First-principles data

| Formula | Functional | Remark | Result |
|---|---|---|---|
| cubic NiAl(110)/monoclinic HfO2(10-1) stack | r²SCAN+rVV10 with HSE06 band edges | this method failed a lab check: a barrier's change between two metals on one substrate | electron barrier 1.80 eV; hole barrier 3.86 eV |
| cubic BaS(100)/monoclinic TaON(11-1) junction | r²SCAN+rVV10 with HSE06 band edges | - | valence offset (film less substrate) 0.648 eV; conduction offset (film less substrate) 0.636 eV |
| ZrO2(−111) (baddeleyite structure)/K(110) interface | r²SCAN+rVV10 | this method failed a lab check: a work of adhesion's change between two substrates | work of separation 0.490 J/m²; work of adhesion (at most twice the metal's surface energy) 0.265 J/m²; contact angle 0 degrees |
| tetragonal ZnGa2Se4(100)/cubic ZnSe(100) junction | r²SCAN+rVV10 with HSE06 band edges | - | valence offset (film less substrate) -0.112 eV; conduction offset (film less substrate) -0.0255 eV |
| cubic Ca(110)/hexagonal GaN(11-20) | r²SCAN+rVV10 | this method failed a lab check: work of separation | work of separation 2.04 J/m² |
| I4/mmm In(001) on Fm-3m BaS(100), fit 2 | r²SCAN+rVV10 | - | shortest distance across 2.83 Å; interface dipole 1.74 eV |
| monoclinic MoTe2(001)/cubic SrS(100) | r²SCAN+rVV10 | - | shortest distance across 3.57 Å; interface dipole 0.407 eV |
| H-phase Ti2AlN(0001)/monoclinic AlGa3N4(010) [wurtzite (11-20)] | r²SCAN+rVV10 | - | shortest distance across 2.01 Å; interface dipole 0.921 eV |